Q: What does rev-vdW-DF2 give for CO adsorbed on Ni-terminated δ-Ni2Si(100) (axes b < a < c)?
A: The zero-point energy change on adsorption is 0.07 eV, the net Bader charge on the adsorbate is -0.18 e, the work function change on adsorption (one adsorbate per 1.05 nm²) is 0.18 eV and the highest harmonic wavenumber of the adsorbate is 2022 cm-1.

Task: estimate the LAK on r²SCAN geometries result for an O atom (bonded to 2 Ga and 1 Zn; 3.53 Å from the defect) at interstitial H (charge +1; as a hydroxyl; nearest metals Zn at 2.7 Å, Zn at 2.7 Å, Zn at 2.7 Å, Zn at 3.5 Å and In at 3.8 Å) in amorphous InGaZnO$_{4}$ with a low mass density of 5.24 g cm⁻³ (remark: such values missed their lab check; a learned potential made the glass).
Answer: quadrupole coupling C_Q of ¹⁷O 5.47 MHz

Task: estimate the DD-RSH-CAM result for Zn$_\text{Cu}$ in cuprite red copper oxide (remark: this charge state isn't settled).
Answer: distance from the Zn atom to its nearest neighbour, O (charge +1) 1.85 Å, displacement of the Zn atom from the lattice site (charge +1) 0.15 Å, distance from the Zn atom to its nearest neighbour, O (charge 0) 1.95 Å and displacement of the Zn atom from the lattice site (charge 0) 0.55 Å

Q: What does r²SCAN+rVV10 give for the etch step (*N)3Si(NH2) + H2O(g) → (*N)3Si(OH) + NH3(g) (H2O replacing NH2) on amorphous Si$_{3}$N$_{4}$ with NH$_{2}$ and NH surface densities of 4.3 and 4.3 nm⁻² (at the silicon atom originally bound to nitrogen at 1.73, 1.73, 1.79 and 1.79 Å, with the 1.73 Å bond being cleaved, 1.16 nm² slab model) (remark: one patch of a glass that a learned potential made; one site of one small amorphous model; the surface is metastable, as it has a lower form)?
A: The highest occupied level of the slab (before the step, relative to vacuum) is -4.52 eV and the lowest unoccupied level of the slab (before the step, relative to vacuum) is -0.78 eV.

Task: estimate the ωB97X-D3(BJ) result for gaseous MoO2Cl2(OH2) (name: aquadichlorodioxomolybdenum).
Answer: shortest Mo-O distance (center to ligand) 1.653 Å, longest Mo-O distance (center to ligand) 2.426 Å, Mo-Cl distance (center to ligand) 2.295 Å, Cl-Mo-Cl angle 128 degrees, smallest Cl-Mo-O angle 76 degrees and largest Cl-Mo-O angle 111 degrees

Q: What does PBEsol on HSE06 geometries give for Fe on Ga's site next to a vacancy of N in wurtzite GaN (space group P63mc) (charge 0, spin 2, about Cs symmetry, nucleus: Ga with 4 N at 1.92 to 1.96 Å, 3.16 Å from the atom with the most spin, mean of 4 alike)?
A: The quadrupole coupling eQVzz/h of ⁶⁹Ga is -6.23 MHz and the net spin on the atom (in its Voronoi cell) is 0.012 electrons.

Task: estimate the r2SCAN result for an In atom (bonded to 5 O; to 6 O without the defect; 2.29 Å from the defect) at an O vacancy holding one H (charge +1; as H on metal; the missing O was bonded to 3 In; nearest metals In at 2.0 Å, In at 2.3 Å, In at 2.5 Å, Zn at 3.6 Å and In at 3.7 Å) in amorphous In-Ga-Zn oxide (In:Ga:Zn = 3:1:2) (remark: such values missed their lab check, which had only other elements; a learned potential made the glass).
Answer: quadrupole coupling C_Q of ¹¹⁵In 232 MHz and field-gradient asymmetry η 0.43

Q: What does scalar-relativistic LDA give for a two-atom system of uncharged Mo and Ru in free space (zero of energy at infinitely separated atoms, lowest electronic state obtained) (remark: not checked against measurements)?
A: The interaction energy (0.3 Å apart) is 10888.3 eV, the interaction energy (0.35 Å apart) is 7444.0 eV, the interaction energy (0.4 Å apart) is 5217.7 eV, the interaction energy (0.45 Å apart) is 3663.7 eV, the interaction energy (0.5 Å apart) is 2655.1 eV and the interaction energy (0.6 Å apart) is 1503.3 eV.

Q: What does r²SCAN+rVV10 give for the reaction O-H* + PH2(tBu) → O-PH(tBu)* + H2 (PH2(tBu) = (tert-butyl)phosphine) on amorphous SiO$_{2}$ with 4.1 OH/nm² (1.45 nm² supercell) (remark: one patch of a glass that a learned potential made; the slab has a lower form)?
A: The Bader charge of the reacting O atom at the transition state is -1.44 e and the Bader charge of the reacting P atom at the transition state is 1.40 e.

Q: What does r²SCAN+rVV10 + SOC give for Ge on S's site in free-standing monolayer 1T-HfS2 (remark: depends on the cell's size; such values missed their lab check)?
A: The transition level above valence band (+1/0) is 1.10 eV, the transition level below conduction band (+1/0) is 0.47 eV and the transition level relative to the vacuum level (+1/0) is -5.54 eV.

Q: What does optB88-vdW//r²SCAN+rVV10 give for the reaction O-H* + MoO2Cl2 → O-MoO2Cl* + HCl at a full inhibitor layer of butanoic acid (bound by nPrCOOH + OH* → C4H7O2* + H2O; 4.5 per nm²) on amorphous Al$_{2}$O$_{3}$ with 7.2 OH/nm² (1.11 nm² supercell) (remark: not checked against measurements; from a constrained structure, not a true saddle; one patch of a glass that a learned potential made; the constraint may raise the top; the slab has a lower form; the true top may be higher)?
A: The transition-state energy (relative to the separated reactants) is 1.88 eV and the activation barrier (from the adsorbed state) is 2.48 eV.

Q: What does RPBE give for the Zr adatom on Al-terminated D023 Al3Zr(110) (ideal cut, lowest-energy termination) (remark: the same calculation in r2SCAN missed its lab check on pure metals' adatoms; its lowest form is Zr on Al's site plus Al adatom; a lower path may exist)?
A: The migration barrier (across [-110]) is 1.39 eV, the activation energy of diffusion, formation plus migration (across [-110], stoichiometric crystal at 300 °C) is 2.76 eV and the migration barrier counted from the lowest metastable state on its path (across [-110]) is 1.24 eV.

Task: estimate the HSE06 result for cobalt diffusing interstitially in monoclinic hafnium(IV) oxide (path: the lowest for long-range travel along one line, charge +2) (remark: a change of spin could lower the barrier; not checked against measurements).
Answer: migration barrier 3.47 eV

Task: estimate the scalar-relativistic ωB97M-V result for a two-atom system of uncharged W and Au in free space (unrestricted formalism, lowest electronic state obtained) (remark: unlike r2SCAN's).
Answer: net number of unpaired spins (1.4 Å apart) 3, net number of unpaired spins (1.5 Å apart) 3 and net number of unpaired spins (1.6 Å apart) 3

Q: What does r2SCAN give for an In atom (neighbours O at 2.06, 2.10, 2.12, 2.27 and 2.42 Å; nearest metal In at 3.24 Å; 2.0 Å from the defect) at an O vacancy (charge +1; the missing O was bonded to 3 In; nearest metals In at 1.9 Å, In at 2.0 Å, In at 2.1 Å, In at 3.5 Å and In at 3.8 Å) in amorphous oxide of In and Zn in the atomic ratio 5:1 (remark: a learned potential made the glass; it may ionize in a larger cell; this form is never the stable one in HSE06)?
A: The net s spin on the atom (in its PAW sphere) is 0.032 electrons, the net p spin on the atom (in its PAW sphere) is 0.022 electrons and the net d spin on the atom (in its PAW sphere) is 0.008 electrons.

Task: estimate the PBEsol result for B-doped Σ11 (332)[1$\bar{1}$0] symmetric tilt grain boundary in bcc Mo (0.93 nm² per solute atom) (remark: only its sign in r2SCAN was checked against measurements).
Answer: Rice-Wang change in the work of separation per solute atom (negative if embrittling) (solute left where the cleavage finds it) 0.32 eV

Task: estimate the r²SCAN+rVV10 result for iPrOH adsorbed on bare Cu(111) (molecular adsorption, coverage 1.14 nm⁻²).
Answer: net Bader charge on the adsorbate 0.00 e and work function change on adsorption -0.97 eV

Task: estimate the rev-vdW-DF2 result for the band of the umbrella of GeH3 bonded to Si (one mode per cell) at the reacting site after the step GeH4(g) → GeH3* + H* (at the two atoms of one dimer (bare Si and bare Si)) on clean Si0.25Ge0.75(001)-2×1 (cell area 2.5 nm²) (remark: not checked against measurements; the product may have lower forms).
Answer: infrared intensity (per cell, field normal to the surface) 86 km/mol

Task: estimate the HSE06 ΔSCF on r²SCAN geometries result for the (O$_\text{N}$ + C$_\text{N}$) complex in zinc-blende boron nitride (charge 0, atom: C with 4 B at 1.52 to 1.57 Å, part of the defect) (remark: such values missed their lab check).
Answer: core-level C 1s binding-energy shift (relative to C on N's site at charge -1) 0.89 eV

Task: estimate the ωB97M-V//ωB97X-D3(BJ) result for gaseous BMe(OiPr) (name: isopropoxo(methyl)boron).
Answer: B 2p share of the orbital emptied by vertical ionization 46 %, B 2s share of the orbital emptied by vertical ionization 23 %, O 2p share of the orbital emptied by vertical ionization 9 %, H 1s share of the orbital emptied by vertical ionization 6 %, C 2p share of the orbital emptied by vertical ionization 5 % and share of the orbital emptied by vertical ionization that lies outside the free atoms' occupied shells 9 %

Q: What does RPBE//rev-vdW-DF2 give for CH$_{3}$CHCH/Al$_{3}$Sc(111) with mixed Al/Sc termination (remark: the same calculation in rev-vdW-DF2 missed its lab check)?
A: The formation energy (against CH4(g) and H2(g)) is 3.35 eV.

Q: What does HSE06 give for W$_\text{Si}$ in 4H-carborundum (4H polytype, charge +1, spin 1/2, on the quasi-cubic site of Si, about Cs symmetry, nucleus: Si with 4 C at 1.87 to 1.91 Å, 3.06 Å from the atom with the most spin, mean of 2 alike)?
A: The net spin on the atom (in its Voronoi cell) is 0.006 electrons, the net s spin on the atom (in its PAW sphere) is 0.002 electrons and the net p spin on the atom (in its PAW sphere) is 0.002 electrons.

Q: What does RPBE//rev-vdW-DF2 give for Ru(CH$_{2}$C(CH)CH$_{2}$)(CO)$_{3}$(a) → Ru(CO)$_{3}$(a) + CH$_{2}$C(CH)CH$_{2}$(a) on ruthenium (10$\bar{1}$1) (remark: only an estimate, as no saddle converged)?
A: The activation barrier from the adsorbed reactant is 0.46 eV.

Q: What does transition-state theory on r²SCAN+rVV10 (no better than guessing on published processes) give for the initial uptake of tricarbonyl(trimethylenemethane)ruthenium after the inhibitor acetylacetone (enol) (100 Pa; a full layer wherever it stays) on clean platinum (111) versus OH-terminated amorphous SiO$_{2}$ (4.1 OH/nm²) (p$_{precursor}$ = 10 Pa) (remark: this method missed its lab check on sticking probabilities; first steps on ideal surfaces, not a film's selectivity; one patch of a glass that a learned potential made; the reference surface relaxed to a lower form; the slab has a lower form; this approach missed its lab check on selectivity; uptake on Pt(111) may be too high)?
A: The log10 of the uptake rate on Pt(111) over that on SiO2 (150 °C) is -12.6.

Task: estimate the r²SCAN ΔSCF result for a Hf atom (bonded to 6 O at 2.04 to 2.16 Å; 3.4 Å into the monoclinic HfO2(010) from the electrode's outer plane) in a stack of m-phase HfO$_{2}$(010) film between TiN(001) contacts with 3.7 added oxygen atoms per square nanometer (remark: atoms' shifts narrowly missed their lab check; one small model of the interface; a final state screened by an electron from the metal, up to 1 eV under the poorly screened one; the oxide's binding energies are probably too high).
Answer: difference of the Hf 4f binding energy from that of gaseous HfF4 (the solid's counted from the Fermi level, and the gas's from the vacuum level) -8.32 eV

Task: estimate the B3LYP-D4/C-PCM result for the first intermediate in the aqueous cleavage of the Si-N bond of Si(NHSiH3)2(OH)-NHSiH3 (a cluster model of silicon nitride) by H2PO4⁻ (3 further explicit waters, etchant at 1 mol/L, associative path; at this point: adduct).
Answer: Si-N distance (bond to the leaving group) 1.758 Å

Task: estimate the harmonic transition-state theory on r²SCAN+rVV10//rev-vdW-DF2 result for the elementary step CH$_{3}$CH(CH$_{3}$)OH* → CH$_{3}$CH(CH$_{2}$)OH* + H* on PF$_{3}$-covered Rh(111) with 3.0 preadsorbed PF$_{3}$ per nm² (surface cell area 1.01 nm²) (remark: the same calculation in rev-vdW-DF2 missed its lab check on clean surfaces' barriers; the slab's lower magnetic state isn't used; may be too fast, as any rise to the separated fragments isn't counted).
Answer: log10 of the forward rate constant in s⁻¹ (200 °C) 5.4, log10 of the forward rate constant in s⁻¹ (300 °C) 6.5 and log10 of the forward rate constant in s⁻¹ (400 °C) 7.3

Q: What does binary-encounter-Bethe (BEB) theory on Hartree-Fock orbitals with an ωB97M-V threshold give for gaseous SiMe3(StBu) (name: (tert-butanethiolato)trimethylsilane) (remark: not checked against measurements)?
A: The total electron-impact ionization cross section at 70 eV is 26.0 Å², the total electron-impact ionization cross section at 100 eV is 25.1 Å², the total electron-impact ionization cross section at 200 eV is 19.5 Å², the total electron-impact ionization cross section at 500 eV is 11.2 Å² and the total electron-impact ionization cross section at 1000 eV is 6.75 Å².

Task: estimate the PBEsol result for Hf$_{0.5}$Zr$_{0.5}$O$_{2}$:Gd (Pca2₁, 6.25% cation-site substitution, 1.56% of O sites vacant for charge balance) (in-plane lattice fixed to the polar phase's (111) plane at -1% biaxial strain, most stable orientation of this phase, one Hf$_{15}$Zr$_{15}$Gd$_{2}$O$_{63}$ special quasirandom structure) (remark: not checked against measurements).
Answer: energy relative to the polar Pca21 film 0.0 meV per formula unit

Task: estimate the LAK on r²SCAN geometries result for an In atom (neighbours O at 2.14, 2.15, 2.17, 2.19, 2.22 and 2.39 Å; nearest metal Ga at 3.04 Å; 4.05 Å from the defect) at an O vacancy holding two H (charge +1; as H2; the missing O was bonded to 1 In and 2 Ga; nearest metals Ga at 2.1 Å, In at 2.5 Å, Ga at 2.6 Å, Ga at 2.9 Å and Ga at 3.4 Å) in amorphous 1:4:1 indium-gallium-zinc oxide (remark: a learned potential made the glass; this form is never the stable one in HSE06).
Answer: net s spin on the atom (in its PAW sphere) 0.002 electrons, net p spin on the atom (in its PAW sphere) -0.001 electrons and net d spin on the atom (in its PAW sphere) 0.000 electrons

Task: estimate the scalar-relativistic Hartree-Fock result for a two-atom system of uncharged He and Cd in free space (lowest state identified, atoms colliding head-on, vs. initial relative kinetic energy) (remark: not checked against measurements).
Answer: distance of closest approach (at 1 eV) 2.010 Å, distance of closest approach (at 3 eV) 1.580 Å, distance of closest approach (at 10 eV) 1.212 Å, distance of closest approach (at 30 eV) 0.933 Å, distance of closest approach (at 100 eV) 0.650 Å and distance of closest approach (at 300 eV) 0.4486 Å

Q: What does rev-vdW-DF2 give for the reaction Ta(NH3)Cp(CO)* → Ta(NH2)Cp(CO)* + H* on N-terminated ε-TaN(10-11) (remark: this method missed its lab check; the barrier may be far too high, as the path may not begin at the reactant's lowest pose)?
A: The activation barrier from the adsorbed reactant is 1.07 eV.